Simulation summary

TiI4* dissociation to TiI3* + I* on the TiN(100) surface exposing both N and Ti by RPBE//rev-vdW-DF2 (remark: DFT didn't follow the whole path) → ETS relative to the gas-phase reactant -0.51 eV
the reaction Ru(EtCp)(dmpd)* → Ru(CH3C(CH)CHC(CH2)CH3)(EtCp)* + H* on Ru(0001) precovered with 10.1 H per nm², 1.59 nm² cell, dmpd: 2,4-dimethylpentadienyl by optB88-vdW//rev-vdW-DF2 (remark: the same calculation in rev-vdW-DF2 missed its lab check on clean surfaces' barriers; the search may have missed a lower arrangement of the layer; any barrier to entering the layer is left out) → ETS relative to the gas-phase reactant -0.52 eV